Calculated properties

Al3GaO6 [Cm], neutral O vacancy (site 5 of 6), 40-atom cell, from the pure elements | r2SCAN meta-GGA | formation energy E_f 7.06 eV
trigonal Ga2CO [P3m1] | MACE-MPA-0 (machine-learned potential) | C44 40.88 GPa
orthorhombic ordered GaP0.4As0.6(100) slab [Imm2], 7.9 Å film | PBEsol+D3(BJ) | IP 5.15 eV
monoclinic In4Ga2As2PSb3 [C2] | HSE06 hybrid DFT (remark: doubtful: it includes the strain energy of another functional's geometry) | excess enthalpy over a mechanical mixture of C2 In4Ga2P3Sb3 and C2 In4Ga2As3Sb3 -0.649 meV atom⁻¹
trigonal NbSiC2 [P3m1], Bi_Si defect (site 2 of 3), 11.1% Bi | DFT (PBE) | lattice parameter a 3.252 angstrom | c-axis lattice parameter 16.77 angstrom | doped-site bond distance d_avg, averaged over the 4 nearest neighbours 2.357 angstrom | ΔV_atom/V_atom 3.700 %
monoclinic B4N3P [Cm], O_N defect (site 2 of 3), 1 in 15 | DFT (PBEsol) | lattice parameter a 5.915 angstrom | b 2.560 angstrom | c-axis lattice parameter 9.299 angstrom | doped-site bond distance d_avg, averaged over the 3 nearest neighbours 1.504 angstrom | ΔV_atom/V_atom -0.899 %
monoclinic NbVGa6 [C2/m], neutral v_Ga defect (next to 8 Ga, 3 Nb and 1 V), 24-atom cell | DFT (PBEsol) | average DOS within approximately ±0.4 eV of the Fermi level 0.398 states/eV per atom
orthorhombic ordered ThSi0.5Ge0.5 [Pmc2_1], neutral Ge_i defect, 32-atom cell, from the pure elements | DFT (PBEsol) | formation energy E_f 1.91 eV